{"formula": "Cu4Cd2SiGeS8", "sg": "Pm", "xc": "PBEsol", "remark": "doubtful", "mean electronic relative permittivity": 8.605, "long-wavelength refractive index (mean over directions)": 2.933}
{"formula": "orthorhombic TaK3S2Se2", "sg": "Fmm2", "case": "on the lattice of Rb3TaS2Se2", "xc": "r2SCAN+D3(BJ)", "mean electronic relative permittivity": 3.424, "long-wavelength refractive index (mean over directions)": 1.850}
{"formula": "triclinic MgCaLi2BrCl5", "sg": "P1", "xc": "r2SCAN+D3(BJ)", "mean electronic relative permittivity": 2.854, "long-wavelength refractive index (mean over directions)": 1.689}
{"formula": "tetragonal SnCd2GeN4", "sg": "I-4", "case": "on the lattice of Zn2SnGeN4", "xc": "AK13", "mean electronic relative permittivity": 5.877, "long-wavelength refractive index (mean over directions)": 2.424}
{"formula": "Mg6TeS5", "sg": "Cm", "xc": "PBEsol", "mean electronic relative permittivity": 4.485, "long-wavelength refractive index (mean over directions)": 2.118}
{"formula": "monoclinic Lu2YK3Te6", "sg": "C2/m", "xc": "r²SCAN", "mean electronic relative permittivity": 5.882, "long-wavelength refractive index (mean over directions)": 2.425}
{"formula": "2H-BaNiO3", "sg": "P63/mmc", "case": "+1% biaxial strain in the (0001) plane", "xc": "PBEsol", "remark": "doubtful", "mean electronic relative permittivity": 6.231, "long-wavelength refractive index (mean over directions)": 2.496}
{"formula": "orthorhombic CdBe3Se2Te2", "sg": "Fmm2", "xc": "r²SCAN", "mean electronic relative permittivity": 6.582, "long-wavelength refractive index (mean over directions)": 2.566}